Calculated properties

We ran DFT-PBEsol on cubic ScNi₂In in No. 225 and found that its logarithmic mean energy of the phonons that couple is 13.4 meV and its product of λ and the phonons' mean square energy is 81 meV².